DFT results

Formula, Space group, Theory, Remark, BaZrO₃–BaTiO₃ mixing energy (Pm3̄m endmembers as reference) [meV atom⁻¹]
Ba₂ZrTiO₆ (barium zirconium titanium oxide), Fm3̄m, DFT-PBE, doubtful: the cell and its end members may not have kept one structure, -2.350